DFT results

formula & space group & theory & result \\
\hline
LiCu3Si & Cmcm & r²SCAN & volume per atom 11.5 Å³ per atom \\
Na$_5$LiSi$_2$O$_7$ & No. 1 & r²SCAN & density 2.66 g/cc; ΔE vs. competing phases 42 meV per atom; cohesion energy 4.81 eV atom⁻¹ \\